First-principles data

gas-phase dissociation S(NHMe)(NEtMe) → S(NEtMe) + NHMe / CCSD(T)//ωB97X-D3(BJ) (remark: not checked against measurements) / dissociation energy at 0 K 2.26 eV
NH2/NH-terminated β-Si3N4(0001) with 6.0 NH2 nm⁻² and 6.0 NH nm⁻², Ti atom (bonded to 4 O, and to N of the surface) of intact adsorbed Ti(OMe)4, surface coverage 0.67 nm⁻² / HSE06 ΔSCF on r2SCAN+rVV10 geometries (remark: not checked against measurements; less sure, as electrons probably drifted into a level that the hole pulls down; less sure for a transition metal in a compound) / core-level Ti 2p3/2 binding-energy shift (relative to Ti bonded to 4 O in gaseous Ti(OMe)4) -1.30 eV
low-cristobalite SiO2(101) carrying 4.9 single (Q³) SiOH groups per 100 Å², reaction OH* + EtOH → OEt* + H2O (surface group's replacement), 1.63 nm² supercell / transition-state theory on rev-vdW-DF2//r2SCAN+rVV10 (remark: not checked against measurements) / base-10 log of the elementary-step rate constant, in s⁻¹, from the adsorbed initial state at 300 °C 0.6 / base-10 log of the elementary-step rate constant, in s⁻¹, from the adsorbed initial state at 400 °C 2.3
product complex of the gas-phase abstraction Al(CH3CH(CH3)O)(CH3)2 + NH2 → Al(CH3C(CH3)O)(CH3)2 + NH3, doublet spin state / ωB97X-D3(BJ) / d(C–H) for the bond broken by the reaction 2.47 angstrom / C-H Mayer bond order (bond broken by the reaction) 0.08 / d(N–H) for the bond formed by the reaction 1.02 angstrom / Mayer bond order of the N–H bond formed in the reaction 0.93
cubic BN (F-43m), substitutional Si on the B site at a perfect screw dislocation, 1/2⟨110⟩ Burgers vector, ⟨110⟩ line direction, most stable core configuration found, defect spacing 10.2 Å along the line / HSE06 on r2SCAN geometries (remark: not checked against measurements) / ground-state charge of the core-segregated defect with EF at the middle of the band gap 1 e / lowest-formation-energy charge state in the bulk crystal, EF at midgap 1 e / charge transition level ε(+1/-1) at the dislocation core, relative to the bulk VBM 3.60 eV
NiSi (Pnma), La migration by the vacancy mechanism, on Si's site, paired with a vacancy of Si, axes b < a < c / PBEsol on r2SCAN geometries (remark: not checked against measurements; an upper bound; activation energies built on it missed their lab check) / Em along [010] 1.63 eV / upper-bound migration barrier for diffusion in the (001) plane 2.44 eV / upper bound on the barrier to 3D long-range migration, Em 2.61 eV
hydroxylated monoclinic HfO2(-111) surface (2.3 terminal OH/nm², 2.3 bridging OH/nm²), N atom (bonded to 2 H and C, and to Hf of the surface; donating an H bond to O) of intact adsorbed MeNH2, surface coverage 0.76 nm⁻² / r2SCAN ΔSCF on r2SCAN+rVV10 geometries (remark: its lab check passed, but had no case like this) / N 1s core ionization energy (relative to the vacuum level of the surface with no adsorbate, calibrated using one experimental peak) 404.71 eV
fluorinated anatase TiO2(101) carrying 10.3 F/nm², reaction Ti(NH3)2* + 4 F* → Ti vacancy + TiF4(NH3)2(g) at a top Ti atom (originally bonded to 4 O and 2 F), 1.16 nm² surface cell / ωB97M-V//r2SCAN+rVV10 (remark: not checked against measurements; a state may be metastable) / E_des(etch product) 3.48 eV
a-In–Ga–Zn–O with cation ratio In:Ga:Zn = 3:2:1, O atom (bonded to 2 In and 1 Ga; 2.74 Å from the defect) at interstitial H (charge -1; as a hydroxyl; nearest metals Ga at 2.4 Å, Ga at 2.5 Å, In at 2.6 Å, In at 2.9 Å and Ga at 3.3 Å) / LAK on r2SCAN geometries (remark: such values missed their lab check; a learned potential made the glass; metals trap two of the electrons, and in HSE06 such forms are almost never as stable as charge +1) / ¹⁷O quadrupole coupling C_Q (eQV_zz/h) 5.03 MHz
amorphous Ga-Zn mixed oxide with a molar Ga-to-Zn ratio of 5:1, O atom (bonded to 3 Ga at 1.84 to 2.07 Å), quenched structure 7, no defects / LAK on r2SCAN geometries (remark: such values missed their lab check; a learned potential made the glass) / ¹⁷O quadrupole coupling C_Q (eQV_zz/h) 4.86 MHz
cubic VN (Fm-3m), pure shear stress on the (110) plane in the [1-10] direction / PBEsol (remark: not checked against measurements; in r2SCAN the structure is unstable, or nearly so, even before it's strained; earlier instabilities weren't tested) / engineering shear strain γ at the ideal shear strength 21 %
gas-phase oxidative addition Ir(EtCp) + Cl2 → Ir(EtCp)Cl2 / PW6B95-D3(BJ)//ωB97X-D3(BJ) (remark: the same calculation in ωB97M-V missed its lab check on transition metals' reaction enthalpies; strong spin-orbit coupling is left out) / heat of reaction ΔH at 298 K -591.0 kJ mol⁻¹
loss of one O atom from adsorbed HCOOH to the Rh(111) surface, leaving CHOH* and O*, at a CH2CHCH2 precoverage of 3.0 per nm², surface cell area 1.01 nm² / rev-vdW-DF2 (remark: not checked against measurements) / energy of reaction with all species adsorbed separately 0.17 eV
W substituting for Cu at the coincidence interface of Al-terminated θ-CuAl2(001) with TiN(001), one solute atom per 0.72 nm², matched at 1:4 surface cells, rotated by 0°, TiN strained by 0.3% and 0.3% / RPBE (remark: the same calculation in r2SCAN missed its lab check; an idealized interface, with no sites tried inside the TiN; may depend strongly on the coverage) / Rice-Wang change in work of separation per solute atom, solute on the CuAl2 fracture surface (negative if embrittling) 0.60 eV
substitutionally Ce-doped MgZnO2 (Pmc21, 12.5% of Mg sites, 2.6×10²¹ cm⁻³), ordered alloy, neutral dopants in a periodic supercell, undoped r2SCAN lattice parameters, without SOC / r2SCAN (remark: the same calculation in HSE06 missed its lab check) / theoretical doping-induced band gap change between the host-like band edges 0.090 eV
bare Si(100) slab with p(2×2) dimer buckling, Cl atom (bonded to Si of the surface; one of 2 alike) of reacted WCl5 (split into Cl3W (on Si) and 2 × Cl (on Si)), surface coverage 0.85 nm⁻² / HSE06 ΔSCF on r2SCAN+rVV10 geometries (remark: its lab check passed, but had no case like this; other products may be lower) / Cl 2p3/2 core ionization energy (relative to the vacuum level of the surface with no adsorbate, calibrated using one experimental peak) 204.00 eV